{"compound": "Sr3Ge2O7", "space_group": "P21/c", "method": "an optimally tuned hybrid (PBE-based)", "tuned short-range exact-exchange admixture [%]": 28.9, "position variance ⟨r²⟩ − ⟨r⟩² of the tuning Wannier function [Å²]": 1.11}